Relaxed structures from a DFT study of chd adsorbed on Ir(111) precovered with 3.1 acac per nm²

They can include metastable forms and reference structures, such as a clean host or a free molecule. Learned potentials proposed many of the starting structures, and made any amorphous part.

A slab (C25H35Ir150O10), relaxed in rev-vdW-DF2 with the first 100 atoms held:
220
Lattice="13.643 0 0 -6.8215 11.8152 0 0 0 32.5" pbc="T T F"
Ir 1.364 0.788 6
Ir 4.093 0.788 6
Ir 6.821 0.788 6
Ir 9.55 0.788 6
Ir 12.279 0.788 6
Ir 0 3.151 6
Ir 2.729 3.151 6
Ir 5.457 3.151 6
Ir 8.186 3.151 6
Ir 10.914 3.151 6
Ir -1.364 5.514 6
Ir 1.364 5.514 6
Ir 4.093 5.514 6
Ir 6.822 5.514 6
Ir 9.55 5.514 6
Ir -2.729 7.877 6
Ir 0 7.877 6
Ir 2.729 7.877 6
Ir 5.457 7.877 6
Ir 8.186 7.877 6
Ir -4.093 10.24 6
Ir -1.364 10.24 6
Ir 1.364 10.24 6
Ir 4.093 10.24 6
Ir 6.822 10.24 6
Ir 0 0 8.228
Ir 2.729 0 8.228
Ir 5.457 0 8.228
Ir 8.186 0 8.228
Ir 10.914 0 8.228
Ir -1.364 2.363 8.228
Ir 1.364 2.363 8.228
Ir 4.093 2.363 8.228
Ir 6.822 2.363 8.228
Ir 9.55 2.363 8.228
Ir -2.729 4.726 8.228
Ir 0 4.726 8.228
Ir 2.729 4.726 8.228
Ir 5.457 4.726 8.228
Ir 8.186 4.726 8.228
Ir -4.093 7.089 8.228
Ir -1.364 7.089 8.228
Ir 1.364 7.089 8.228
Ir 4.093 7.089 8.228
Ir 6.821 7.089 8.228
Ir -5.457 9.452 8.228
Ir -2.729 9.452 8.228
Ir 0 9.452 8.228
Ir 2.729 9.452 8.228
Ir 5.457 9.452 8.228
Ir 0 1.575 10.456
Ir 2.729 1.575 10.456
Ir 5.457 1.575 10.456
Ir 8.186 1.575 10.456
Ir 10.914 1.575 10.456
Ir -1.364 3.938 10.456
Ir 1.364 3.938 10.456
Ir 4.093 3.938 10.456
Ir 6.822 3.938 10.456
Ir 9.55 3.938 10.456
Ir -2.729 6.301 10.456
Ir 0 6.301 10.456
Ir 2.729 6.301 10.456
Ir 5.457 6.301 10.456
Ir 8.186 6.301 10.456
Ir -4.093 8.665 10.456
Ir -1.364 8.665 10.456
Ir 1.364 8.665 10.456
Ir 4.093 8.665 10.456
Ir 6.821 8.665 10.456
Ir -5.457 11.027 10.456
Ir -2.729 11.027 10.456
Ir 0 11.027 10.456
Ir 2.729 11.027 10.456
Ir 5.457 11.027 10.456
Ir 1.364 0.788 12.684
Ir 4.093 0.788 12.684
Ir 6.821 0.788 12.684
Ir 9.55 0.788 12.684
Ir 12.279 0.788 12.684
Ir 0 3.151 12.684
Ir 2.729 3.151 12.684
Ir 5.457 3.151 12.684
Ir 8.186 3.151 12.684
Ir 10.914 3.151 12.684
Ir -1.364 5.514 12.684
Ir 1.364 5.514 12.684
Ir 4.093 5.514 12.684
Ir 6.822 5.514 12.684
Ir 9.55 5.514 12.684
Ir -2.729 7.877 12.684
Ir 0 7.877 12.684
Ir 2.729 7.877 12.684
Ir 5.457 7.877 12.684
Ir 8.186 7.877 12.684
Ir -4.093 10.24 12.684
Ir -1.364 10.24 12.684
Ir 1.364 10.24 12.684
Ir 4.093 10.24 12.684
Ir 6.822 10.24 12.684
Ir 5.461 0.019 14.896
Ir 8.195 0.01 14.903
Ir 10.903 0.007 14.924
Ir 1.344 2.354 14.882
Ir 4.096 2.372 14.906
Ir 6.817 2.374 14.929
Ir 9.551 2.357 14.907
Ir 12.273 2.354 14.905
Ir -2.72 4.744 14.913
Ir 0.008 4.739 14.893
Ir 2.729 4.726 14.909
Ir 5.454 4.723 14.906
Ir 8.178 4.726 14.893
Ir -4.084 7.103 14.91
Ir -1.361 7.088 14.93
Ir 1.36 7.088 14.896
Ir 4.068 7.088 14.927
Ir 6.818 7.125 14.914
Ir -2.732 9.442 14.906
Ir -0.015 9.444 14.9
Ir 5.43 9.441 14.94
Ir 2.722 9.466 14.922
Ir 8.174 9.463 14.947
Ir -4.113 11.807 14.886
Ir 6.809 11.809 14.9
Ir 2.726 1.574 17.033
Ir 8.176 6.283 17.049
Ir -0.02 11.015 17.041
Ir -2.708 11.056 17.04
Ir 5.462 1.546 17.13
Ir 8.193 1.58 17.137
Ir 10.94 1.604 17.097
Ir -1.328 3.927 17.072
Ir 1.346 3.883 17.054
Ir 6.859 3.955 17.116
Ir 9.559 3.974 17.055
Ir 2.745 6.216 17.09
Ir -2.693 6.265 17.139
Ir 5.48 6.319 17.052
Ir 4.054 8.63 17.135
Ir -4.088 8.65 17.14
Ir -1.353 8.662 17.103
Ir 1.344 8.679 17.099
Ir 6.81 8.658 17.149
Ir 2.726 11.038 17.113
Ir 5.45 11.025 17.089
Ir -5.388 11.054 17.101
Ir 0.01 1.533 17.233
Ir 4.103 3.913 17.152
Ir 0.053 6.295 17.206
C 0.13 0.468 19.15
O 2.245 6.017 19.06
C 1.027 6.681 19.136
C 1.33 8.208 19.131
C 5.782 11.251 19.135
O -5.502 11.567 19.09
O 10.776 1.813 19.232
O 5.223 1.588 19.291
C 8.381 1.55 19.296
C 4.237 3.782 19.301
O 6.62 4.203 19.296
O -3.018 6.313 19.292
C -3.943 8.54 19.302
O 3.734 8.597 19.255
O -1.556 8.879 19.261
O 6.647 8.976 19.266
O 2.44 11.118 19.282
C 5.437 4.621 19.537
C 9.646 2.237 19.622
H 0.517 8.734 19.648
C -2.715 9.301 19.573
H 4.896 11.673 19.633
C 8.409 0.139 19.705
H 7.529 2.079 19.731
H 3.347 4.255 19.734
C -3.865 7.138 19.734
H -4.809 9.046 19.735
C 4.45 2.427 19.822
C 2.621 8.476 19.819
C 6.192 10.002 19.826
H 5.994 6.649 20.039
H 0.922 2.224 20.124
H -0.003 5.073 20.132
H 4.243 6.273 20.21
H -2.04 11.242 20.172
C 0.128 1.48 20.284
H -0.836 2.003 20.329
C 5.261 5.886 20.331
C 0.176 6.149 20.276
H -0.79 6.667 20.315
H -3.812 10.983 20.336
H 10.395 4.092 20.389
H 8.161 5.934 20.408
C -2.821 10.521 20.437
C 9.637 3.337 20.64
H 0.245 10.529 20.602
H 8.645 3.796 20.713
C 8.864 6.67 20.832
C 0.677 11.516 20.819
H 2.868 1.474 20.862
H 6.696 0.428 20.983
C 3.781 2.04 21.111
H 0.703 6.29 21.24
H 0.309 0.971 21.252
H 8.296 7.496 21.276
C 2.634 8.494 21.324
C 6.158 9.971 21.329
H 5.42 5.632 21.399
H -2.677 10.206 21.49
H 9.895 2.896 21.623
H 9.455 6.155 21.605
H 4.431 1.378 21.7
H 3.491 2.92 21.7
H 2.755 7.452 21.67
H 1.686 8.867 21.73
H 6.095 8.939 21.699
H 3.477 9.084 21.703
H 7.099 10.42 21.695
H 5.331 10.578 21.722
H 1.276 11.433 21.744
